Calculations on GaZn₂Ca₃ (space group P3̄m1, No. 164) (+0.5% biaxial strain in the (10-10) plane) with r²SCAN yield a V/N of 25 A^3/atom.

Calculations on Co2PtNi4 (space group Imm2) with EAM (force field) yield a V/N of 11 A^3/atom.